DFT results

With Boltzmann equation in r2SCAN+rVV10, we obtain for Ru2VIn [Fm-3m] (temperature: 300) an average phonon linewidth-to-frequency ratio at 300 K from the Boltzmann transport equation with r2SCAN of 0.73 % and a relative coherence contribution to the lattice thermal conductivity at 300 K (BTE, r2SCAN) of 1.95 %.
With Boltzmann equation in r2SCAN, we obtain for cadmium oxide [#216] (temperature: 300) an average phonon linewidth-to-frequency ratio at 300 K from the Boltzmann transport equation with r2SCAN of 1.24 % and a relative coherence contribution to the lattice thermal conductivity at 300 K (BTE, r2SCAN) of 1.38 %.
With Boltzmann equation in r2SCAN, we obtain for 3R-copper aluminum oxide (temperature: 300) an average phonon linewidth-to-frequency ratio at 300 K from the Boltzmann transport equation with r2SCAN of 1.76 % and a relative coherence contribution to the lattice thermal conductivity at 300 K (BTE, r2SCAN) of 0.25 %.
Calculations on BaAg2SnSe4 [I222] (temperature: 300) with Boltzmann equation in r2SCAN yield an average phonon linewidth-to-frequency ratio at 300 K from the Boltzmann transport equation with r2SCAN of 9.04 %.
Calculations on ReF4 [I4/mmm] (temperature: 300) with Boltzmann equation in r2SCAN+rVV10 yield an average phonon linewidth-to-frequency ratio at 300 K from the Boltzmann transport equation with r2SCAN of 2.46 % and a relative coherence contribution to the lattice thermal conductivity at 300 K (BTE, r2SCAN) of 4.35 %.
Calculations on Al2VS4 [#164] (temperature: 300) with Boltzmann equation in r2SCAN+rVV10 yield an average phonon linewidth-to-frequency ratio at 300 K from the Boltzmann transport equation with r2SCAN of 0.70 % and a relative coherence contribution to the lattice thermal conductivity at 300 K (BTE, r2SCAN) of 0.00 %.
Calculations on Ra6YAc(BO3)6 [#148] (temperature: 300) with Boltzmann equation in r2SCAN yield an average phonon linewidth-to-frequency ratio at 300 K from the Boltzmann transport equation with r2SCAN of 8.48 %.
Calculations on ZnGe5As2 [#115] (temperature: 300) with Boltzmann equation in r2SCAN yield an average phonon linewidth-to-frequency ratio at 300 K from the Boltzmann transport equation with r2SCAN of 0.57 % and a relative coherence contribution to the lattice thermal conductivity at 300 K (BTE, r2SCAN) of 1.41 %.
Calculations on Mg3VS4 [#221] (temperature: 300, grain: 20) with Boltzmann equation in r2SCAN+rVV10 yield an average phonon linewidth-to-frequency ratio at 300 K from the Boltzmann transport equation with r2SCAN of 0.98 % and a relative coherence contribution to the lattice thermal conductivity at 300 K (BTE, r2SCAN) of 1.84 %.
With Boltzmann equation in r2SCAN, we obtain for AgBi5S8 [C2/m] (temperature: 300) an average phonon linewidth-to-frequency ratio at 300 K from the Boltzmann transport equation with r2SCAN of 10.47 %.
Calculations on Gd3PSe3 [#221] (temperature: 300) with Boltzmann equation in r2SCAN yield an average phonon linewidth-to-frequency ratio at 300 K from the Boltzmann transport equation with r2SCAN of 1.33 % and a relative coherence contribution to the lattice thermal conductivity at 300 K (BTE, r2SCAN) of 2.09 %.
With Boltzmann equation in r2SCAN+rVV10, we obtain for AgIn3Te5 [#146] (temperature: 300) an average phonon linewidth-to-frequency ratio at 300 K from the Boltzmann transport equation with r2SCAN of 22.86 %.
With Boltzmann equation in r2SCAN, we obtain for Cs2Se6O12(SeO4) [#143] (temperature: 300) an average phonon linewidth-to-frequency ratio at 300 K from the Boltzmann transport equation with r2SCAN of 16.87 %.
Calculations on CoCrO3 [#148] (temperature: 300) with Boltzmann equation in r2SCAN yield an average phonon linewidth-to-frequency ratio at 300 K from the Boltzmann transport equation with r2SCAN of 0.40 % and a relative coherence contribution to the lattice thermal conductivity at 300 K (BTE, r2SCAN) of 0.28 %.
Calculations on vanadium monoxide [#194] (temperature: 300, grain: 20) with Boltzmann equation in r2SCAN yield an average phonon linewidth-to-frequency ratio at 300 K from the Boltzmann transport equation with r2SCAN of 0.76 % and a relative coherence contribution to the lattice thermal conductivity at 300 K (BTE, r2SCAN) of 0.22 %.
With Boltzmann equation in r2SCAN, we obtain for Nd7Mn9O28 [#6] (temperature: 300) an average phonon linewidth-to-frequency ratio at 300 K from the Boltzmann transport equation with r2SCAN of 2.00 % and a relative coherence contribution to the lattice thermal conductivity at 300 K (BTE, r2SCAN) of 16.04 %.